rearranged form of amorphous HfO2 with F, then modified (added HF: 1.7 per nm²), recoil ejection of H2O from the surface, kick along the outward normal to the group H2O as a whole, which has 1 O-Hf bond to the surface and whose O lies 0.58 Å below the highest atom, 1.19 nm² cell at 0 K, one trajectory after a recoil of 1.717 eV | r2SCAN molecular dynamics (remark: may be off, as the trajectory didn't conserve energy well; a learned potential made the glass) | backward pull on the H2O unit 13.3 fs into the trajectory: 1.15 eV/Å | backward pull on the H2O unit 28.3 fs into the trajectory: 0.80 eV/Å | backward pull on the H2O unit 47.8 fs into the trajectory: 0.42 eV/Å | backward pull on the H2O unit 71.8 fs into the trajectory: 0.19 eV/Å